Computed values

compound	symmetry	case	method	remark	E_form [eV atom⁻¹]
CsErS2	R-3m	-	MACE-MPA-0 (machine-learned potential)	-	-1.8
C4H9NO2Te	No. 2	-	r2SCAN+D3(BJ)-ATM	-	-0.4
Ti4N5	No. 87	-	r2SCAN	-	-1.8
Ni4IrCu2	C2/m	-	HSE06	-	0.2
CsGeSbI6	No. 163	-	HSE06	-	-0.7
Cu3AgCd2Si2Te8	No. 5	-	SCAN	doubtful: it includes the strain energy of another functional's geometry	-0.2
ZrNbSe2Te2	No. 156	-	rev-vdW-DF2	doubtful: it includes the strain energy of another functional's geometry	-0.8
CaSrSc4O8	No. 162	-	MACE-MPA-0 (machine-learned potential)	-	-3.2
Mg5Zn2Se3Te4	No. 160	-	HSE06	-	-1.1
TaRh2Al5	No. 139	-	AM05	doubtful: it includes the strain energy of another functional's geometry	-0.6
Li3Au8	No. 12	-	LDA	doubtful: it includes the strain energy of another functional's geometry	-0.3
ordered Ge1.5Si1.5C2	No. 44	-	PBEsol	-	0.3
Ta3GaC2	P63/mmc	-	OFR2	doubtful: it includes the strain energy of another functional's geometry	-0.6
HfZrB	P21/m	P21/m order with 64% unlike pairs	r2SCAN	-	-0.5
Mo3Se4Te2	No. 187	-	r2SCAN+D3(BJ)	-	-0.6
Zn2SnSiBi4	No. 82	-	optPBE-vdW	-	0.1
Pb3GeSe4	No. 139	-	LAK	-	-0.5
RhTeBr	No. 156	-	r2SCAN+rVV10	-	-0.6
Pd2TeSe6	No. 162	-	HSE06	-	-0.1
Zr2AgAuCd4	No. 38	-	PBEsol	-	-0.2
Pt8Sn	No. 139	-	PBEsol	-	-0.2
Nb5MoSi2	No. 115	-	PET-OMat-S (machine-learned potential)	-	-0.4
Hf6Sn2As	No. 189	-	optB88-vdW	doubtful: it includes the strain energy of another functional's geometry	-0.4
LuHfNO2	No. 74	-	WC	doubtful: it includes the strain energy of another functional's geometry	-2.7